Calculated properties

When a pair made of Si-site P and Si-site vanadium in 4H-carborundum (space group P63mc) (lowest-energy configuration for each charge state) is calculated with DD-r²SCAN (remark: not checked against measurements), the relaxation volume ΔV_rel of the 0 charge state is 3.4 Å^3, the slope of the defect formation energy versus biaxial strain in the (001) plane (tensile positive) for charge state 0 is -128 meV/%, the minimum ∂E_form/∂ε over orientations, uniaxial tension along [100] with lateral relaxation, charge state 0 is -68 meV/% and the strain derivative of the defect formation energy for uniaxial stress along [100] (tensile strain positive), charge state 0, maximum over defect orientations is -40 meV/%.